First-principles data

crystal & space group & system & method & remark & result \\
\hline
ordered Cs₀.₅Rb₀.₅Cl & P4/mmm, no. 123 & - & GW (G₀W₀@PBE) & - & calculated smallest direct gap 7.602 eV \\
Sn2GeSi & R3m & at 1.5 GPa & PET-OMAD-S (machine-learned potential) & without LO-TO splitting & highest zone-center phonon 366 cm⁻¹ \\
PdFe & P4/mmm & - & PET-OMat-S (machine-learned potential) & - & volume 13.7 Å³ per atom \\
MoWS4 & - & sheet, +4.5% uniaxial strain in its plane, at right angles to a shortest lattice vector & LAK & - & electron effective mass 0.36 electron masses \\
Nb1 S2 Se2 Sn1 & P3m1, no. 156 & - & r2SCAN+D3(BJ) & - & volume 22.3 Å³ per atom \\
Ca1 O4 Zn3 & Amm2, no. 38 & -2% isotropic strain within the (010) plane & MACE-MPA-0+D3(BJ) (machine-learned potential) & - & volume 13.7 Å³ per atom \\
Hg1 O6 Pb2 Te1 & Fm3̄m, no. 225 & - & MACE-MPA-0 (machine-learned potential) & - & volume 15.1 Å³ per atom \\
Br2 Pb1 & Pnma, no. 62 & ε_[100] = -1%, uniaxial & rev-vdW-DF2 & - & volume 36.2 Å³ per atom \\
As2 Ga3 P1 & P3m1, no. 156 & -0.75% isotropic strain within the (0001) plane & GFN1-xTB (tight binding) & - & energy relative to the unstrained cell 1.078 meV/atom; mean in-plane stress, positive in tension -1.010 GPa \\
Ba1 Bi1 F1 S2 & P4/nmm, no. 129 & - & r2SCAN+D4 & - & hole mass (harmonic mean over directions) 0.647 m_e \\
B1 InN & - & in the ZrN lattice & GGA-PBE & - & mean distance to the nearest neighbour 2.297 Å; mean distance from the In site to its 6 nearest neighbours 2.297 Å \\
Ca3Y3Sn2 & Pmmm & on the lattice of Ca3La3Sn2 & GGA-PBE & - & density of states within about 0.2 eV of the Fermi level 1.090 states/eV per atom \\